r2SCAN gives Cd6SeTe5 [P31m] a formation energy from the elements of -0.6 eV per atom.
HSE06 predicts that Lu2CuAu [Fm-3m] has a formation energy from the elements of -0.6 eV per atom.
r2SCAN predicts that SY2 [P4/nmm] has a formation energy from the elements of -1.5 eV per atom.
WC gives ZrAgCu [I4mm] a formation energy from the elements of -0.1 eV per atom.
vdW-DF2 gives Ge2NbO6Ti [R3] a formation energy from the elements of -2.4 eV per atom.
MACE-MPA-0+D3(BJ) (machine-learned potential) predicts that Br8HfZr [P2] has a formation energy from the elements of -1.7 eV per atom.
HSE06 gives AlGa3SnAs2Se [Cm] a formation energy from the elements of -0.4 eV per atom.
BEEF-vdW predicts that Ba2LuO6P [Fm-3m] has a formation energy from the elements of -2.8 eV per atom.
r2SCAN predicts that Cl2Cs2KO4Rb [Cm] has a formation energy from the elements of -1.3 eV per atom.
HSE06 predicts that BaF6Re [R-3] has a formation energy from the elements of -3.0 eV per atom.
PBEsol predicts that KMg4Bi3 [P4/mmm] has a formation energy from the elements of -0.3 eV per atom.
vdW-DF3-opt2 gives GaIn2Sb3 [Imm2] a formation energy from the elements of -0.1 eV per atom.